First-principles data

| crystal | system | functional | remark | Fermi level position above the In₀.₅Ga₀.₅As VBM where the stable charge state changes between +2 and +1 [eV] | energy from the +2/+1 defect transition level up to the In₀.₅Ga₀.₅As CBM [eV] | (+2/+1) charge transition level above the a-Al₂O₃ VBM [eV] | E_C − E_t (+2/+1, a-Al₂O₃) [eV] | Fermi level position above the In₀.₅Ga₀.₅As VBM where the stable charge state changes between +2 and 0 [eV] | energy from the +2/0 defect transition level up to the In₀.₅Ga₀.₅As CBM [eV] |
|---|---|---|---|---|---|---|---|---|---|
| interstitial O near the interface of Al2O3 on As-terminated In0.5Ga0.5As(001) | 0.2 Å into the In0.5Ga0.5As from interface 1, the upper As-terminated (001) face of In0.5Ga0.5As against Al2O3, bonded to 1 Al + 1 As at charge +2, bonded to 1 Al + 1 As at charge 0 | HSE | one site in one model; one charge is only metastable; includes a wider rearrangement of the stack; this method missed its lab check | -0.08 | 0.60 | 3.99 | 1.45 | -0.15 | 0.66 |